Calculated properties

| Formula | Case | Method | Remark | Result |
|---|---|---|---|---|
| oxygen vacancy near the a-La₂O₃/a-SiO₂ interface | 1.2 Å into the amorphous SiO2 from interface 1, total charge 0, reaction: Si-Si + a free H atom → Si• + H-Si, or a bridge of H | r2SCAN+rVV10 | one path at one site in one model; may include a change elsewhere in the stack; not checked against measurements | energy of the transition state relative to the neutral site alone and a free H atom -0.17 eV; energy of the final state relative to the neutral site alone and a free H atom -1.42 eV |
| regular silicon-oxygen bond near the interface of amorphous Al₂O₃ on amorphous SiO₂ | 0.4 Å into the amorphous Al2O3 from interface 1, total charge 0, reaction: among the atoms of Si-O + a free H atom, a step that breaks Al-O, Al-O and Al-O and forms Al-O and O-H | LC-ωPBE | one path at one site in one model; a more direct path may be much lower; not checked against measurements | energy of the transition state relative to the neutral site alone and a free H atom 2.16 eV |